Calculated properties

HSE06 hybrid DFT predicts that the Ga jump along Si(0)-Si(II)-O in model E of the Si(110)–SiO$_2$ interface (entry no. 32, Si-Si distance 2.33 Å, Si-O-Si angle 138°) has an E$_{form}$ vs. the atom in crystalline Si of 3.18 eV, an E$_{final}$ − E$_{initial}$ for the jump of -0.745 eV and a migration energy barrier of 0.581 eV.